Within rVV10, GeAsSe (space group Pnna) (+0.75% uniaxial strain along [010]) is found to have a lowest zone-center optical phonon frequency (negative if imaginary) of 24.15 cm^-1.
RaCaSe2 (space group R-3m) was studied in HSE06, where its lowest zone-center optical phonon frequency (negative if imaginary) equals 79.75 cm^-1.
Within PBEsol, Y2SH4 (space group R-3m) is found to have a lowest zone-center optical phonon frequency (negative if imaginary) of 117.0 cm^-1.
Within PBEsol, CaTl$_2$I$_4$ (space group C2/m, No. 12) (-2.4% uniaxial strain along [010]) is found to have a lowest zone-center optical phonon frequency (negative if imaginary) of 23.15 cm^-1, a mean electronic dielectric constant ε$_∞$ of 4.957 and a n$_{avg}$ (long-wavelength limit, mean over directions) of 2.226.